DFT results

[LAK on r2SCAN geometries] low-density a-InGaZnO4 model with ρ = 5.53 g·cm⁻³, Ga atom (bonded to 5 O at 1.83 to 2.06 Å), defect-free quenched configuration #6 (remark: such values missed their lab check; a learned potential made the glass): quadrupole coupling C_Q of ⁷¹Ga = -16.6 MHz